* reaction 8/3 MoSi2(s) + Mo(C6H6)2(g) → 11/3 MoC(s) + 16/3 SiC(s) + 3 CH4(g): r²SCAN+rVV10//rev-vdW-DF2 (remark: this method missed its lab check, putting depositions too far uphill) E$_{elec}$(products) − E$_{elec}$(reactants) -6.38 eV, reaction Gibbs energy at 200 °C with all gaseous species at partial pressures of 1 bar -7.68 eV, reaction Gibbs energy at 300 °C with all gaseous species at partial pressures of 1 bar -7.87 eV, reaction Gibbs energy at 400 °C with all gaseous species at partial pressures of 1 bar -8.06 eV
* reaction W(CH3)Br4* + H* → WBr4* + CH4* on the W(110) surface: r²SCAN+rVV10//rev-vdW-DF2 (remark: the same calculation in rev-vdW-DF2 missed its lab check; the barrier may be far too high, as the path may not begin at the reactant's lowest pose; the path's real top is probably higher; only an estimate, as no saddle converged) barrier height from the separately adsorbed reactants 0.79 eV
* reaction of the OH⁻ anion with Si(OH)F$_2$–OSiH$_3$ (model compound for SiO$_2$) that cleaves the Si–O linkage in water, explicit solvation by 6 further H2O, 1 mol dm⁻³ etchant, by an associative mechanism: r²SCAN-D4/SMD//B3LYP-D4 (remark: this method missed its lab check) ΔG‡ at 25 °C (maximum rise in G from the reactants or any prior minimum) 52.4 kJ mol⁻¹, log₁₀(k$_{TST}$/s⁻¹) per bond (25 °C, [etchant] = 1 M) 3.6
* β-gallium oxide, defect pair of Ga-site Li and Ga-site Sn, charge 0, spin 1/2, on the Ga site with 6 O at a mean 2.00 Å and the Ga site with 6 O at a mean 2.00 Å, about C1 symmetry, nucleus: O with 2 Ga at 1.80 Å and 1 Li at 1.97 Å, 2.91 Å from the atom with the most spin: HSE06 hybrid DFT smallest-magnitude principal value of the ¹⁷O hyperfine tensor -2.75 MHz, intermediate-magnitude principal value of the ¹⁷O hyperfine tensor -2.96 MHz, oxygen-17 hyperfine interaction tensor eigenvalue farthest from zero -20.8 MHz, core-polarization contribution to the ¹⁷O isotropic hyperfine coupling constant 4.77 MHz
* F⁻ attack on a HfF$_3$-OHf(OH)$_3$ cluster representing HfO$_2$ with Hf–O bond rupture in aqueous medium, 3 added explicit waters, c(etchant) = 1 mol/L, via initial addition of the new group to the metal: PBE0-D3(BJ)/SMD//B3LYP-D4 (remark: this method missed its lab check; the metal has fewer neighbors than in many solids, so may react far more easily than its film; the metal may hold too few waters; ωB97M-V's barriers on metals are below measured ones; forms with a further bridge, which can be much lower, were left out) ΔG‡ at 25 °C (maximum rise in G from the reactants or any prior minimum) 65.8 kJ mol⁻¹, log₁₀(k$_{TST}$/s⁻¹) per bond (25 °C, [etchant] = 1 M) 1.3
* Ge-Si bond oxidation in an aqueous medium with H$_2$O$_2$ as the oxidizing agent (SiGe represented by a Ge(SiH$_3$)(OH)$_2$-SiH$_3$ cluster), stepwise oxidation mechanism, 6 additional explicit waters, etchant concentration 1 mol/L: ωB97M-V/C-PCM//B3LYP-D4 (remark: this method missed its lab check) ΔG(IM1) vs. separated reactants (bond intact, 25 °C) 86.5 kJ mol⁻¹, relative Gibbs free energy of intermediate 2 vs. separated reactants, target bond still intact, at 25 °C 35.3 kJ mol⁻¹, ΔG$_{rel}$(INT3) vs. separated reactants, bond broken with nothing in its place, 25 °C 22.3 kJ mol⁻¹, Gibbs energy of the fourth transition state relative to the separated reactants (Ge-O forms, O-O breaks and 2 H transfers, 25 °C) 70.0 kJ/mol
* α-cristobalite SiO2(101) with 4.9 single silanols per nm², reaction O-Zr(NEtMe)3* + H2O + H2O → O-Zr(NEtMe)2(OH)* + HNEtMe + H2O (co-reactant's ligand exchange; following O-H* + Zr(NEtMe)4 → O-Zr(NEtMe)3* + HNEtMe; the grafted Zr is bonded to one O and one OH of the surface), 1.63 nm² cell: r²SCAN+rVV10 zero-point correction to the co-adsorption energy of both molecules before reaction 0.22 eV
* atomic H adsorbed on Co/Si-terminated CoSi(100) precovered with 0.6 iPr-dad per nm², 1.56 nm² cell, iPr-dad: 1,4-diisopropyl-1,4-diazabutadiene: optB88-vdW//rev-vdW-DF2 (remark: the same calculation in rev-vdW-DF2 missed its lab check on clean surfaces; the clean surface's cell may differ in width) adsorption energy relative to that on the clean surface (positive = destabilized) -0.17 eV
* clean AlN(10-10), C atom (in C2H5; bonded to 3 H and C) of reacted GaEt3 (split into C4H10Ga (on Al and N) and C2H5 (on Al)), adsorbed at an areal density of 1.08/nm²: r²SCAN+rVV10 (remark: other products may be lower) C–H bond length 1.10 angstrom, bonded C–C distance 1.53 angstrom, height above the topmost non-hydrogen atom of the adsorbate-free surface 2.5 angstrom
* cubic Ir (iridium) in Fm-3m, No. 225, substitutional V on the Ir site at the 1/2⟨110⟩ 60° dislocation, b = 1/2⟨110⟩, line direction ⟨110⟩, slip plane (111), defect spacing of 8.1 Å along the line: DFT (PBEsol) core-centre distance of the minimum-energy site 1.3 angstrom, Voronoi excess volume of its most favourable core site before segregation -1.4 %
* Fe 5-atom cluster supported on TiN(111) with a complete O layer occupying the next layer of N sites, lowest-energy isomer identified, without surface reaction: RPBE (remark: the same calculation in r2SCAN+rVV10 missed its lab check; a larger cell may hold a lower, longer shape; rests on an intact structure that is metastable against reacting with the surface; an idealized termination) binding energy relative to separate adsorbed clusters of 3 and 2 atoms (positive if bound) 1.50 eV
* gaseous Rh((CH3)3CNH)Cl2: r²SCAN-D4//ωB97X-D3(BJ) (remark: a ground state's spin is unsure) S–T gap (E$_{singlet}$ − E$_{triplet}$) -9.7 kJ mol⁻¹